O replacing N near the interface of a SiO2 overlayer on Si3N4, distance to interface 2 = 0.4 Å, in a-Si3N4, Si coordination number 3
functional: DFT-r2SCAN
remark: one site in one model; shallow levels aren't counted
equilibrium charge state over the entire bandgap of amorphous Si3N4: 1 e